DFT results

TiCo2NiSi2 (P21/m), (010) surface, 7.3 Å film by HSE06 => density of states within about 0.2 eV of the Fermi level 0.389 states/eV per atom